Calculated properties

Q: What does r²SCAN+U give for NaCuMnO4 (Pm)?
A: The atomic volume is 11.4 Å³/atom.

Task: estimate the rev-vdW-DF2 result for HfIrSb (P-62m).
Answer: atomic volume 19.4 Å³/atom

Task: estimate the r2SCAN result for CeThN2 (I41/amd) (NM calculation).
Answer: shear modulus μ 87 GPa and Young's modulus E 222 GPa

Q: What does HSE06 give for TmScO3 (R32) (remark: 4f levels left out)?
A: The calculated direct gap Eg^dir is 6.38 eV.